Calculations on AlTa4Si (I422) with PBEsol yield a cell volume per atom of 16 A^3/atom.